DFT results

r²SCAN+rVV10 with HSE06 band edges run on monoclinic LaInGeS4 (P21), F-on-S substitution (F_S), Wyck. 2a, frac. coords. 0.01 0.26 0.78 finished: E(-/+) - E_VBM = 0.83 eV, E_CBM - E(-/+) = 1.34 eV
r²SCAN+rVV10 run on Mg2Cd3TeS4 (I-4m2), (1110) surface, ending in CdS over Mg, from the bulk band edges finished: E_vac − E_CBM = 4.15 eV
DFT (r2SCAN) run on monoclinic NaInGe2O6 (1 1 0) surface (C2/c), outermost layer O, subsurface InO, from the bulk band edges finished: E_vac − E_CBM = 4.39 eV
DFT (r2SCAN) run on rhombohedral rubidium hexafluoroantimonate (01-12) surface (R-3), outermost layer F, subsurface F, from the bulk band edges finished: E_vac − E_CBM = 3.92 eV
r²SCAN with HSE06 band edges run on monoclinic Ag2B2SeS3 (C2), N-on-S substitution (N_S), 2b site (0, 0.3, 0.5), under growth conditions most favorable to the defect finished: defect formation energy ΔH_D,q (q = 0, E_F = E_V) = 3.13 eV, defect formation energy ΔH_D,q (q = -1, E_F = E_V) = 3.21 eV
hybrid DFT (HSE06) run on HgP2 (R3m), (0001) surface, ending in P over P and Hg, from the bulk band edges finished: ionization potential (IP) = 5.07 eV
r²SCAN with HSE06 band edges run on SrCaSn (Pnma), La on Ca's site finished: E(0/+) - E_VBM = 0.66 eV, E_CBM - E(0/+) = 0.01 eV
DFT (r2SCAN) run on TaW3 (Fm-3m), (100) surface, ending in 2 W over TaW finished: E_vac − E_F = 4.10 eV
hybrid DFT (HSE06) run on AgAl3As2Te2 (P-4m2), As on Te's site finished: E(-/0) - E_VBM = 0.75 eV, E_CBM - E(-/0) = 0.78 eV
hybrid DFT (HSE06) run on wurtzite aluminum nitride (P63mc), vacancy-Zn pair (Vac_N–Zn_Al) finished: E_bind (positive means attraction) for Fermi energy at the valence band edge = 1.57 eV, E_bind (positive means attraction) for Fermi energy at mid-gap = 1.50 eV, E_bind (positive means attraction) for Fermi energy at the conduction band edge = -0.03 eV, E_bind (positive means attraction) for neutral pair from neutral constituents = 4.84 eV
DFT (r2SCAN) run on CoGa0.5Zr0.5 (Pm-3m), random solid solution finished: energy of mixing = -7.9 meV atom⁻¹, enthalpic interaction parameter = -0.063 eV per shared site, net spin magnetization = 0.34 μB per atom, theoretical density = 8.25 g/cc, excess volume relative to Vegard's law = 0.6 %
r²SCAN+rVV10 with HSE06 band edges run on alpha-tin(II) sulfide (Pnma), N-on-S substitution (N_S) finished: E(-/0) - E_VBM = 0.01 eV, E_CBM - E(-/0) = 1.17 eV